Simulation summary

Within r2SCAN+rVV10, Mg-Hf co-doped wurtzite GaN with 16.7% Mg and 16.7% Hf on the cation sites ((0001) film, in-plane biaxial strain 0%, a single quasi-random Ga32Mg8Hf8N48 configuration) is found to have a mean qB(Ga) of 1.65 e, a mean qB(Mg) of 1.70 e, a mean qB(Hf) of 2.33 e and a mean qB(N) of -1.77 e.
layered hexagonal phase of GaN containing zinc at 8.33% and hafnium at 8.33% of the cation sites, constrained to stay flat (in-plane lattice fixed to that of wurtzite (0001) at +2% biaxial strain, one Ga40Zn4Hf4N48 special quasirandom structure) was studied in r2SCAN+rVV10, where its mean qB(Ga) equals 1.70 e, its mean qB(Zn) equals 1.13 e, its mean qB(Hf) equals 2.37 e and its mean qB(N) equals -1.70 e.
Within r2SCAN+rVV10, Ga-V co-doped m-ZrO2 (P21/c), 3.12 cat% Ga and 3.12 cat% V (stress-free, Zr30GaVO64 SQS supercell, one configuration) is found to have a mean qB(Ga) of 2.02 e, a mean qB(Zr) of 2.68 e, a mean qB(V) of 2.36 e and a mean qB(O) of -1.33 e.
Within r2SCAN+rVV10, rock salt GaN with Zn on 8.33% of the cation sites and Ge on 8.33% of the cation sites (stress-free, one quasi-random Ga40Zn4Ge4N48 cell) is found to have a mean qB(Ga) of 1.76 e, a mean qB(Ge) of 2.13 e, a mean qB(Zn) of 1.23 e and a mean qB(N) of -1.75 e.
Within r2SCAN+rVV10, GaN with 25% cation-site Nd doping in the layered-hexagonal (h-BN-type) phase, layers held planar (stress-free, Ga36Nd12N48 SQS supercell, one configuration) is found to have a mean qB(Ga) of 1.62 e, a mean qB(Nd) of 1.89 e and a mean qB(N) of -1.68 e.
cubic rocksalt (B1) GaN with magnesium and molybdenum substituting 12.5% and 4.17% of the cations, respectively (stress-free, Ga40Mg6Mo2N48 SQS supercell, one configuration) was studied in r2SCAN+rVV10, where its mean qB(Ga) equals 1.74 e, its mean qB(Mg) equals 1.72 e, its mean qB(Mo) equals 2.33 e and its mean qB(N) equals -1.76 e.
Within r2SCAN+rVV10, zinc blende GaN co-doped with 12.5% Be and 12.5% Ti on the cation sites (stress-free, Ga36Be6Ti6N48 SQS supercell, one configuration) is found to have a mean qB(Ga) of 1.64 e, a mean qB(Ti) of 2.03 e, a mean qB(Be) of 1.73 e and a mean qB(N) of -1.70 e.